First-principles data

With r2SCAN, we obtain for the (1 0 0) surface plane of ZnTi₈ in I4/mmm (8.6 Å film) a mean distance to the closest neighbouring atom of 2.750 Å, a separation of the film's two opposite outermost atomic planes of 7.110 Å and a closest atom–atom distance of 2.672 Å.

With evGW@r2SCAN, we obtain for Cs2InBiI6 in Fm-3m a calculated bandgap of 1.27 eV.

Calculations on the (0 1 0) surface plane of AuRbSeS₂ in C2/c (12.4 Å film) with r2SCAN+D4 yield an E_vac − E_VBM of 4.62 eV.

With SevenNet-0 (machine-learned potential), we obtain for IrScO₄ in P2₁/c a cell volume per atom of 11.5 A^3/atom.

With PBEsol, we obtain for ZnPd₃Ca₄ in Pmm2 a cell volume per atom of 23.3 A^3/atom.

With TM, we obtain for neutral Ga_{Pd} in Ga₄Pd₂RuCa in R-3m (32-atom cell, from the pure elements) (remark: doubtful: it includes the strain energy of another functional's geometry) a defect formation enthalpy ΔH_f of 0.94 eV.

With r2SCAN+SOC, we obtain for Sn₅Cu₁₀Te₁₃I₂ in P1 (far pair) (remark: doubtful: the average over energy may be far from the value at the Fermi level itself, and can even change the other way) a N(E) within ~0.4 eV of E_F of 0.297 states/eV per atom.

With EAM (force field), we obtain for Ta5Mo3 in C2/m a Voigt–Reuss–Hill shear modulus of 83.42 GPa, an E_Hill of 221.4 GPa, a ν_VRH of 0.327, a longitudinal wave velocity of the polycrystalline aggregate of 4.726 km/s, a polycrystalline shear wave velocity of 2.396 km/s and a Debye temperature from elastic constants of 310.7 K.

With HSE06, we obtain for Ta2Ru in I4/mmm (remark: doubtful: it includes the strain energy of another functional's geometry) an E_form of -0.44 eV per atom.

Calculations on the (11-20) surface of Mg2NiSi in P63/mmc (4.1 Å film) with LDA (remark: doubtful: it includes the strain energy of another functional's geometry) yield a specific surface energy of 1.18 J/m².

Calculations on Sc_{Ga} (site 2 of 2) in β-gallium sesquiselenide in Cc (1 in 20) with LDA yield a calculated widest gap in the density of states around E_F of 1.077 eV and a calculated E_LUMO − E_HOMO of 1.077 eV. When undoped Ga2Se3 (β, Cc) is measured, the band gap is 1.98 eV (300 K, indirect, optical absorption).

Calculations on a neutral Hf vacancy (site 2 of 2) in Hf3Si in I4/mmm (36-atom cell, Hf-rich) with HSE06 (remark: doubtful: it includes the strain energy of another functional's geometry) yield a defect formation enthalpy ΔH_f of 1.34 eV.